First-principles data

PBEsol predicts that a single Co adatom on Cu(111) with Ti in a quarter of its top layer (remark: not checked against measurements; the adatom is metastable, as it's lower once it enters or rearranges the surface; functionals disagree on its spin; the added element's arrangement is assumed) has a lowest hopping diffusion barrier of 0.577 eV and an E_exch, barrier for swapping with a top-layer atom of 0.878 eV.

r²SCAN on HSE06 geometries gives Rh_Ga in wurtzite GaN (charge -1, spin 3/2, about C3v symmetry, nucleus: N with 4 Ga at 1.95 to 1.96 Å, 3.24 Å from the atom with the most spin) a ¹⁴N NQCC of 0.02 MHz and an atomic spin population (Voronoi partitioning) of 0.015 electrons.